Simulation summary

| Formula | Space group | System | Theory | Result |
|---|---|---|---|---|
| orthorhombic intermetallic Ru5Ni3Ir3Co | Imm2 | - | DFT (PBEsol) | formation energy 0.08 eV/atom |
| tetragonal intermetallic BaMgAu2Zn(100) surface | I-4m2 | film thickness 6.5 Å | DFT (r2SCAN) | work function 3.29 eV |
| orthorhombic NaLiY2F8 (sodium lithium yttrium fluoride) | Cmcm | O substitutional on F (next to 1 Na and 2 Y), 1 out of 16 | DD-PBE0 | theoretical gap between filled and empty levels 7.545 eV; net spin moment of the cell 1 μB; largest spin moment on one atom 0.887 μB |
| orthorhombic RbAlS2 (rubidium aluminum sulfide) | Ama2 | P substitutional on S (5-fold site), 1 out of 16 | hybrid DFT (HSE06) | lattice constant a 5.824 Å; lattice constant b 12.53 Å; lattice constant c 7.169 Å; mean distance from the doped site to its 2 nearest neighbours 2.365 Å; change in volume per atom 0.636 % |
| hexagonal BaPd6Sb4 (barium palladium antimonide) | P-6m2 | Bi substitutional on Sb (9-fold site), 1 out of 12 | PET-OMAD-S (machine-learned potential) | substitution energy 0.67 eV |
| tetragonal intermetallic MgHf2Zr(110) surface | P4mm | film thickness 10.9 Å | hybrid DFT (HSE06) | theoretical band gap 0.00 eV |
| LaCu6Si2 | P4/mmm | neutral Cu vacancy (8-fold site), 36-atom cell | HISS | density of states within about 0.4 eV of the Fermi level 0.281 states/eV per atom |
| orthorhombic Hg3LaMg3Pd6Sr2 | F222 | - | DFT (r2SCAN) | volume 22.0 Å³/atom |
| tetragonal intermetallic Pd5Cu4(110) surface | I4/mmm | film thickness 22.7 Å | hybrid DFT (HSE06) | work function 5.00 eV |
| tetragonal ordered Cs1.5K0.5S | P-4m2 | - | DFT (r2SCAN) | volume 42.9 Å³/atom |
| trigonal C3Si2W | P3m1 | Sn substitutional on C (next to 1 Si and 3 W), doped with 16.7% tin | hybrid DFT (HSE06) | density of states within about 0.4 eV of the Fermi level 0.235 states/eV per atom |
| rhombohedral Ba2AlTaO6 (barium aluminum tantalum oxide) | R-3m | Ti substitutional on Al (site 1 of 2), 1 out of 4 | DFT (r2SCAN) | substitution energy 0.01 eV |
| fluorite-type F2Ra(110) surface | - | film thickness 11.2 Å | hybrid DFT (HSE06) | ionization potential 7.49 eV |
| monoclinic Na2Li2IrO4 (sodium lithium iridium oxide) | C2/m | (001) facet, film thickness 18.0 Å | DFT (r2SCAN) | work function 2.57 eV |
| trigonal intermetallic Ru5Rh3Pt2 | P3m1 | - | PET-OMat-S (machine-learned potential) | bulk modulus 263 GPa |
| K2NaCuF6 | Fm-3m | Au substituting for Cu, 1 in 4 | DFT (PBEsol) | lattice constant a 8.314 Å; mean distance from the doped site to its 6 nearest neighbours 2.069 Å; change in volume per atom 3.070 % |
| monoclinic SeTe2Zn3(010) surface | Cc | film thickness 6.3 Å | DFT (PBEsol) | theoretical smallest direct gap 1.714 eV |
| rhombohedral Ag3SSe3Ta | R3m | Au substitutional on Ag, 1 out of 12 | hybrid DFT (HSE06) | lattice constant a 8.709 Å; lattice constant c 11.06 Å; mean distance from the doped site to its 4 nearest neighbours 2.587 Å; change in volume per atom -0.811 % |
| monoclinic Cs2PbBr4 (cesium lead bromide) | C2/m | - | PET-OMAD-S (machine-learned potential) | volume 38.4 Å³/atom |
| monoclinic MnVB6 (manganese vanadium boride) | Cm | - | WC | magnetic moment 0.10 μB/atom |
| orthorhombic C2Ge3 | Imm2 | neutral Ge-site vacancy (next to 2 C), germanium-rich, 30 atoms/cell | DFT (r2SCAN) | formation energy 0.85 eV |
| InGaTe3 | C2 | (100) surface, 12.8 Å film | MS1 | electron affinity 4.49 eV |
| triclinic AsGeSbSr2(100) surface | P-1 | film thickness 13.5 Å | hybrid DFT (HSE06) | theoretical smallest direct gap 1.167 eV |
| monoclinic Hf3VS8 (hafnium vanadium sulfide) | P2/m | - | r2SCAN+D3(BJ) | lattice constant a 6.151 Å; lattice constant b 3.558 Å; lattice constant c 11.62 Å |